First-principles data

formula & space group & case & functional & remark & theoretical band gap [eV] \\
\hline
ScIn$_2$AuO$_6$ & P$\bar{1}$ & - & r2SCAN0+SOC & - & 4.6 \\
SbNO & Cc & - & GLLB-SC & - & 3.3 \\
Co$_2$AgSi$_2$ & P4/mbm & - & SCAN+rVV10 & - & 0.0 \\
ScInS2 & R-3m & -1.5% biaxial strain in the (0001) plane & MS2 & - & 0.4 \\
Mg$_2$CdZnO$_4$ & Pmmm & - & HSE06 & - & 2.5 \\
Y$_4$Ge$_2$Br$_3$Cl & Cm & - & HSE06+D3(BJ) & - & 0.4 \\
Sc2V2O7 & C2/m & - & PBEsol+DMFT & - & 0.0 \\
Ga5AlSb6 & P31m & - & PBEsol & doubtful: the gap is so narrow that the bands may be crossed or inverted & 0.1 \\
La$_4$Se$_3$S$_3$ & Pmc2$_1$ & - & HISS & - & 1.8 \\
tetragonal PbTiO$_3$ & P4mm & (110) plane strained biaxially by -1% & GW (G0W0@HSE06) & - & 3.9 \\
Hg2Zn3Se4Te & R3m & +0.5% biaxial strain in the (0001) plane & HSE06 & - & 0.7 \\
Na$_2$YBiTe$_4$ & P2/m & (100) plane strained biaxially by +2% & r2SCAN & - & 1.6 \\
CsKBr$_2$ & R$\bar{3}$m & - & BLYP+D3 & - & 4.1 \\
YScSi2O7 & C2 & - & HSE06 & - & 6.7 \\
Ge5SSe3Te & R3m & -1% biaxial strain in the (0001) plane & r2SCAN+SOC & doubtful: the gap is so narrow that the bands may be crossed or inverted & 0.1 \\
Na3CrMo2O6 & C2/m & - & OFR2 & not the ground state & 0.3 \\